Computed values

## nickel monoaluminide (NiAl) (Pm3̄m), glide on (110) with slip vector 1/2[11̄1], biaxially compressed by 2% in the plane
RPBE on r2SCAN geometries results
remark: not checked against measurements
unstable SFE with both in-plane and out-of-plane relaxation: 667 mJ/m²

## Cu₃Sn (P6₃/mmc)
PBEsol + Boltzmann transport results
remark: the same calculation in r2SCAN missed its lab check
ρph along the a axis at 373 K: 9.33 μΩ·cm
electron-phonon resistivity at 373 K along [001]: 7.82 μΩ·cm
phonon-limited electrical resistivity at 373 K, averaged over directions: 8.77 μΩ·cm

## CaRhIn (Pnma), r2SCAN structure, axes b < a < c
PBEsol results
ballistic conductance per unit area across the (001) plane: 0.466 ×10¹⁵ S/m²
ballistic conductance per unit area across the (100) plane: 0.441 ×10¹⁵ S/m²
ballistic conductance per unit area across the (010) plane: 0.505 ×10¹⁵ S/m²
ballistic conductance per unit area across the (110) plane: 0.527 ×10¹⁵ S/m²
ballistic conductance per unit area across the (101) plane: 0.442 ×10¹⁵ S/m²
ballistic conductance per unit area across the (011) plane: 0.519 ×10¹⁵ S/m²

## electron-induced loss of a singly charged fluorine cation from gas-phase SiOF leaving neutral SiO and 2 free electrons
ωB97M-V//ωB97X-D3(BJ) results
remark: not checked against measurements
thermochemical threshold Eth(0 K): 20.91 eV

## the reactant complex of the gas-phase abstraction MoOCl3 + SiH3 → MoOCl2 + SiH3Cl, triplet
ωB97X-D3(BJ) results
entropy minus the summed entropies of the isolated reactants, all at 1 bar and 298 K: -141.6 J/(mol K)
molybdenum–silicon interatomic distance for the additional bond joining the reactants: 3.10 Å
Mayer bond order of the additional Mo–Si bond between the two reactants: 0.29
Hirshfeld fragment charge (first reactant): -0.01 e
net spin population (α − β) on the first reactant moiety: 1.33

## a-Si₃N₄ with 4.3 NH₂/nm² and 4.3 NH/nm², (benzene)(1,3-cyclohexadiene)ruthenium adsorbed on a full inhibitor layer of acetic acid (bound by AcOH + NH2* → C2H3O2* + NH3; 4.3 per nm²), less one molecule per cell,, surface cell area 1.16 nm²
transition-state theory on optB88-vdW//r2SCAN+rVV10 results
remark: not checked against measurements; one patch of a glass that a learned potential made; the slab has a lower form; with estimated vibrations
Arrhenius activation energy of molecular desorption at 250 °C: 0.92 eV
log10 of the first-order rate constant for molecular desorption in s⁻¹ at 150 °C: 6.9
log10 of the first-order rate constant for molecular desorption in s⁻¹ at 250 °C: 9.0
log10 of the first-order rate constant for molecular desorption in s⁻¹ at 350 °C: 10.4

## pristine ruthenium (0001) substrate, N atom (in C8H24N4Ta; bonded to 2 C and Ta; N-C 1.44 Å, N-Ta 2.07 Å) of reacted Ta(NMe2)5 (split into C8H24N4Ta (on Ru) and C2H6N (on Ru)), surface coverage 0.99 nm⁻²
r2SCAN+rVV10 results
remark: other products may be lower
height z (z = 0 at the top heavy atom of the adsorbate-free surface): 4.3 Å

## wurtzite-structure Al₀.₆₇Sc₀.₃₃N with 8.33% of its cation sites occupied by Ga, (0001) film, biaxial strain ε = 0%, one quasi-random cation arrangement in an Al₂₈Sc₁₆Ga₄N₄₈ cell
PBEsol results
remark: not checked against measurements
ε⊥(0) relative to c at fixed strain: 10.15
clamped static relative permittivity along the c axis: 14.01

## Si(100)-(2×1), with one H on each dimer atom, cell's unreacted Si-H bonds (5, held in place) around the step Si-H* + Si(nPr)Cl3 → Si-Si(nPr)Cl2* + HCl, 1.2 nm² cell
PBEsol Born charges results
remark: not checked against measurements; rough, from few k-points
total stretching-mode intensity IIR before the reaction step (surface-normal field): 68 km/mol

## aqueous species NbO(OH)₂–NHNbO(OH)₂, bond at the dash intact, prior to any attack
B3LYP-D4/C-PCM results
d(Nb–N) for the bond to the leaving group: 2.009 Å

## wurtzite-structure GaN with 41.7% of its cation sites occupied by Lu, 0 GPa, Ga₂₈Lu₂₀N₄₈ quasirandom supercell, single configuration
LDA results
remark: the same calculation in r2SCAN+rVV10 missed its lab check
ε∞ (E ⊥ c): 6.34
ion-clamped dielectric constant parallel to c: 6.51

## θ-CuAl₂(001), Al-terminated: cyclo[CH₂CH₂CHCHCH₂CHCHCH]* → cyclo[CH₂CHCHCHCH₂CHCHCH]* + H*
harmonic transition-state theory on r2SCAN+rVV10//rev-vdW-DF2 results
remark: the same calculation in rev-vdW-DF2 missed its lab check on barriers
log10 of the forward rate coefficient in s⁻¹ at 200 °C: 0.4
log10 of the forward rate coefficient in s⁻¹ at 300 °C: 2.6
log10 of the forward rate coefficient in s⁻¹ at 400 °C: 4.1
300 °C reverse rate constant per site at unit coverages, log10(k/s⁻¹): 3.8

## amorphous InGaZnO₄ with a low mass density of 5.24 g cm⁻³, In atom (bonded to 5 O at 2.01 to 2.28 Å), quenched sample no. 4, free of defects
r2SCAN results
remark: such values missed their lab check, which had only other elements; a learned potential made the glass; the sign means little, as η is near 1
¹¹⁵In quadrupolar coupling constant C_Q: -244 MHz
quadrupolar asymmetry: 0.91

## YPd₂Sn (Fm3̄m), r2SCAN-optimized geometry
LAK + Boltzmann transport with a constant mean free path results
remark: the same calculation in r2SCAN missed its lab check; the lattice has imaginary phonons at 295 K in one or more functionals
ordinary low-field Hall coefficient RH at 295 K (negative for electrons): 3.79 ×10⁻¹⁰ m³/C

## dissociative attachment of a free electron to POBr (gas phase, products PBr⁻ and O)
PBE0-D3(BJ)//ωB97X-D3(BJ) results
remark: not checked against measurements
thermochemical threshold Eth(0 K): 4.99 eV

## gaseous RuH(OC6H5)(chd)(CO)2, chd: 1,3-cyclohexadiene
ωB97X-D3(BJ) results
molecular dipole moment: 3.92 D